Simulation summary

crystal	symmetry	system	functional	remark	result
Co$_4$PtNi	Pmm2	-	MACE-MPA-0 (machine-learned potential)	-	arithmetic mean of the Voigt and Reuss shear moduli 99.37 GPa; E$_{Hill}$ 256.9 GPa; Hill-averaged Poisson ratio 0.293; longitudinal wave speed c$_L$ in a polycrystal 5.456 km/s; v$_t$ (polycrystal) 2.952 km/s; Debye temperature from elastic constants 429.9 K
Ni2CuZn5	I4/mmm	Li substituting for Cu, 1 in 4	r2SCAN meta-GGA	-	mean density of states in a window of roughly ±0.4 eV centred on E$_F$ 0.377 states/eV per atom
W2N3	P63/mmc	F substituting for N (3-fold site), 1 in 24	r2SCAN+D3(BJ)+SOC	-	mean density of states in a window of roughly ±0.4 eV centred on E$_F$ 0.308 states/eV per atom
MgCd$_2$ZnS$_4$	R3m	neutral V$_\text{S}$ center (next to 3 Mg and 1 Zn), 32-atom cell	DD-RSH-CAM	-	calculated largest energy gap near the Fermi level 2.545 eV; calculated ε(lowest unoccupied) − ε(highest occupied) 2.545 eV
CaNi2Ga2	I4/mmm	(100) surface, 8.1 Å film	rMS-RPBEl	doubtful: it includes the strain energy of another functional's geometry	surface energy σ 1.13 J/m^2
PtPd	P$\bar{6}$m2	(11$\bar{2}$0) surface plane, 6.8 Å film	DFT (PBEsol)	-	work function Φ 4.95 eV
Ni5Cu	P4/mmm	(110) surface, 5.2 Å film	r2SCAN+rVV10	doubtful	net magnetization 0.66 Bohr magnetons per atom
Mg4ScRh5	P4/mmm	-	DFT (PBEsol)	-	bulk modulus K 132 GPa
CaYB$_2$O$_6$	R$\bar{3}$	C$_\text{B}$ center, 1 in 8	MVS	-	mean density of states in a window of roughly ±0.4 eV centred on E$_F$ 0.460 states/eV per atom
Zr$_3$Rh$_2$AuAl$_3$	P$\bar{6}$2m	(10$\bar{1}$0) surface plane, 6.3 Å film	DFT (PBEsol)	-	surface energy σ 2.18 J/m^2
Co2Cu2Al3	Cm	neutral Al-on-Co antisite (13-fold site), 35-atom cell, from the pure elements	HSE06 hybrid DFT	doubtful: it includes the strain energy of another functional's geometry	defect formation energy 1.81 eV
Ti$_2$WSi$_2$	P4/mbm	-	r2SCAN meta-GGA	-	lattice parameter along the a axis 6.511 Å; length of lattice vector c 3.459 Å; D$_{calc}$ 7.604 g/cm3; nearest-neighbor distance averaged over all atoms 2.466 Å; min. internuclear distance 2.365 Å